At the r2SCAN+rVV10 level, one Pt atom on free-standing monolayer h-BN with a 21.8° tilt boundary of pentagons and heptagons, with N-N bonds (where it lands from below) (remark: this method missed its lab check) shows a signed height from the midplane of the layer, positive above of -2.00 Å.

At the PBEsol ΔSCF on r2SCAN+rVV10 geometries level, a C atom (bonded to 3 H and O) of intact adsorbed MeOH on clean, distorted cubic TaN(100) surface (at a coverage of 0.65/nm²) (remark: not checked against measurements; the thin slab distorts; the surface is metastable, as it has a lower form; the slab is probably too thin, so it may be 0.4 eV off) shows a core-level C 1s binding-energy shift (relative to C bonded to 3 H and O in gaseous MeOH, after adding the adsorbate-free surface's work function) of -1.52 eV.

According to RPBE, indium phosphide [F-43m, no. 216] (sheared along [001] on (110), cell otherwise free to relax) (remark: not checked against measurements) has a critical engineering shear strain at the stress peak of 28.9 %.

According to r2SCAN + spin-orbit coupling, WAl5 [P6_322, no. 182] (remark: not checked against measurements) has a Sharvin conductance per unit area through the (0001) plane of 0.273 ×10¹⁵ S/m², a Sharvin conductance per unit area through the (10-10) plane of 0.321 ×10¹⁵ S/m², a Sharvin conductance per unit area through the (11-20) plane of 0.328 ×10¹⁵ S/m², a Sharvin conductance per unit area through the (10-11) plane of 0.307 ×10¹⁵ S/m² and an orientation-averaged ballistic conductance per unit area of 0.303 ×10¹⁵ S/m².

At the ωB97M-V/SMD//B3LYP-D4 with 12 explicit outer waters level, the aqueous equilibrium [InF3(H2O)3] ⇌ [InF3(OH)(H2O)2]⁻ + H⁺ (remark: this method missed its lab check; the method's mean absolute error on like measurements is 1.6 log units) shows an acid dissociation constant (pKa) at 25 °C of 9.6 and a standard Gibbs energy of reaction (ΔrG°) at 25 °C of 54.6 kJ mol⁻¹.

At the rev-vdW-DF2 level, SiI2N(C(CH3)(NCH(CH3)2))(CH(CH3)2) adsorbed on the (100) surface of CoSi terminated by both Co and Si (remark: some starts fell apart, so it may be short-lived) shows a nearest-neighbour N_ads–Co_surf distance of 1.99 Å, a nearest-neighbour N_ads–Si_surf distance of 2.17 Å, a nearest-neighbour Si_ads–Co_surf distance of 2.15 Å, a shortest bond from adsorbate Si to surface Si of 2.72 Å, a nearest-neighbour I_ads–Co_surf distance of 2.60 Å and a longest C-C bond length in the adsorbate of 1.53 Å.

According to ωB97M-V//r2SCAN+rVV10, the reaction [C2H3O2]* + Hf(NO3)4 → NO3* + [C2H3O2]Hf(NO3)3 at a full inhibitor layer of acetic acid (bound by AcOH + OH* → C2H3O2* + H2O; 3.4 per nm²), less one molecule per cell, on amorphous SiO2 with 4.1 OH per nm² (1.45 nm² cell) (remark: not checked against measurements; one patch of a glass that a learned potential made; the slab has a lower form) has an apparent barrier (transition state vs. separated reactants) of 0.50 eV, a surface reaction barrier starting from the adsorbed state of 1.99 eV, a reaction energy before product desorption, relative to the separated reactants of -0.53 eV and a ΔE_rxn (separated reactants → separated products) of 0.14 eV.

According to ωB97M-V//ωB97X-D3(BJ), the gas-phase dissociation MeSO3H⁻ (in loosely held pieces) → SO2(OH) + CH3⁻ (parent molecule: methanesulfonic acid) (remark: not checked against measurements) has a D(0 K) of 3.37 eV.